crystal	space group	case	functional	remark	substitution energy E_sub [eV]
Ga₈P₅As₃	P3m1, No. 156	Zn on the Ga site (Zn_Ga) (site 2 of 8), 1 in 24	DFT-PBEsol	-	0.77
SiSn	Pmna	Ga substituting for Sn, 1 in 16	DFT-r2SCAN	-	-0.45
chalcopyrite GaCuTe₂	-	Au on the Ga site (Au_Ga), 1 in 8	rev-vdW-DF2	doubtful: it includes the strain energy of another functional's geometry	1.10
inverse perovskite SnSr₃O	-	Te on the Sn site (Te_Sn), 1 in 8	SevenNet-0 (machine-learned potential)	-	-1.14
MgCuInTe3	Cm	Cd substituting for In, 1 in 6	PET-OMAD-S (machine-learned potential)	-	0.07
Ni3In	Pm-3m	Pd substituting for Ni, 1 in 24	DFT-HSE06	doubtful: the cells may be in different spin or electronic states, so their differences needn't come from the stated change	-0.70
ZnHg₃MgTe₅	Cm, No. 8	I on the Te site (I_Te) (site 3 of 5), 1 in 15	DFT-r2SCAN	doubtful	0.58
AgPd₂Te₄	Fd-3m, No. 227	Na on the Ag site (Na_Ag), 1 in 8	PET-MAD-S 1.6 (machine-learned potential)	-	-0.92